First-principles data

DFT-PBEsol run on Cu2In5P4S4Sc (I-42m) finished: computed E_g (direct) = 0.449 eV
DFT-PBEsol run on Ge2Ni2PtW (P4mm) finished: E_form = -0.1 eV per atom
DFT-HSE06 run on ReV (Imma) finished: polycrystalline transverse sound velocity = 3.407 km s⁻¹, Θ_D (elastic) = 472.5 K
DFT-r2SCAN run on AuRbTe2Zn (Cmme) finished: average volume per atom = 34 Å³ per atom
MACE-MPA-0 (machine-learned potential) run on Ba3IrO6 (C2/m), +2.4% biaxial strain in the (010) plane, other dimensions held finished: strain energy E_s = 9.910 meV atom⁻¹, average in-plane normal stress (+ tensile, − compressive) = 3.532 GPa
DFT-r2SCAN run on GaHf4N2Sc (P-6m2), +2% uniaxial strain along [1-100], other dimensions held finished: computed band gap E_g = 0.0 eV
DFT-r2SCAN run on G-phase Al12Mn finished: electronic DOS in a window of about ±0.4 eV centered on the Fermi energy = 0.266 states/eV per atom
DFT-r2SCAN run on Cd5S3Se2 (Cm) finished: computed band gap E_g = 1.3 eV
DFT-PBEsol run on Co4RhTa (F-43m) finished: electronic DOS in a window of about ±0.2 eV centered on the Fermi energy = 1.615 states/eV per atom, electron spin polarization in an energy window around E_F = -63.29 %, largest local spin magnetic moment μ_spin = 1.347 μB
DFT-HSE06 run on GeI2SeSr4 (P2/m) finished: computed E_g (direct) = 0.670 eV, median photon energy hν for optical transitions = 4.033 eV
LAK run on CaFeO6PbSr (F-43m) finished: magnetic moment per atom = 0.4 μB/atom
DFT-HSE06 run on CuMoFe2Pt4 (P4/mmm), +1.5% biaxial strain in the (001) plane, other dimensions held finished: electronic DOS in a window of about ±0.2 eV centered on the Fermi energy = 0.402 states/eV per atom, electron spin polarization in an energy window around E_F = -20.95 %, largest local spin magnetic moment μ_spin = 3.568 μB, strain energy E_s = 10.14 meV atom⁻¹, average in-plane normal stress (+ tensile, − compressive) = 6.981 GPa
DFT-HSE06 run on AgBGe4N4 (P-43m) finished: computed E_g (direct) = 2.783 eV, hole effective mass m_h* harmonically averaged over directions = 1.128 m0
rVV10 run on FeNb2S6 (Cc) finished: computed band gap E_g = 0.0 eV
DFT-PBEsol run on Cd3Hf4MgN8 (C2) finished: electron effective mass = 0.47 m0
PET-OMAD-S (machine-learned potential) run on PbPd6Sb (P4/mmm) (remark: without LO-TO splitting) finished: ω_max(Γ) = 184 cm^-1